Simulation summary

Compound  Case  Functional  Remark  Result
Cu<sub>2</sub>O(100) with 5.6 bridging OH/nm² (model of native copper oxide)  reaction O-H* + AlMe2(OiPr) → O-AlMe2* + iPrOH (AlMe2(OiPr) = isopropoxodimethylaluminium), 1.43 nm² periodic slab, gas held at 10 Pa  transition-state theory on optB88-vdW//r2SCAN+rVV10  not checked against measurements  Arrhenius activation energy of the gaseous product's desorption step, 250 °C 1.22 eV; log10 of the first-order rate constant for desorption of the gaseous product in s⁻¹ at 250 °C 5.6
amorphous HfO<sub>2</sub> with 6.7×10¹⁴ OH/cm²  reaction O-H* + Ru(EtCp)(dmpd) → O-Ru(EtCp)* + Hdmpd (Ru(EtCp)(dmpd) = (2,4-dimethylpentadienyl)(ethylcyclopentadienyl)ruthenium), 1.19 nm² periodic slab, gas held at 10 Pa  transition-state theory on optB88-vdW//r2SCAN+rVV10  not checked against measurements; one patch of a glass that a learned potential made  Arrhenius activation energy of the gaseous product's desorption step, 250 °C 1.15 eV; log10 of the first-order rate constant for desorption of the gaseous product in s⁻¹ at 250 °C 9.0
monoclinic ZrO<sub>2</sub>(-111), hydroxylated (4.5 bridging OH per nm²)  reaction OH* + AcOH → OAc* + H2O (AcOH = acetic acid), 1.33 nm² periodic slab, gas held at 10 Pa  transition-state theory on ωB97M-V//r2SCAN+rVV10  not checked against measurements; an upper limit; the product isn't quite the equation's  Arrhenius activation energy of the gaseous product's desorption step, 250 °C 0.41 eV; log10 of the first-order rate constant for desorption of the gaseous product in s⁻¹ at 250 °C 12.6
β-Si<sub>3</sub>N<sub>4</sub>(0001) with surface group densities of 6.0 nm⁻² (OH) and 6.0 nm⁻² (NH)  reaction OH* + EtOH → OEt* + H2O (EtOH = ethanol), 1.50 nm² periodic slab, gas held at 10 Pa  transition-state theory on r2SCAN+rVV10  not checked against measurements; the slab has a lower form  Arrhenius activation energy of the gaseous product's desorption step, 250 °C 0.44 eV; log10 of the product desorption prefactor in s⁻¹ (250 °C) 16.6; log10 of the first-order rate constant for desorption of the gaseous product in s⁻¹ at 250 °C 12.4